Computed values

compound; space group; system; functional; hole conductivity effective mass (directional harmonic mean) [m_0]; total energy per atom referenced to zero strain [meV/atom]; applied uniaxial stress (σ > 0 for tension) [GPa]
tetragonal Sr3HfTi2O9; P4/mmm, #123; +2.4% axial strain in the [001] direction; DFT-r2SCAN; 1.650; 6.496; 6.858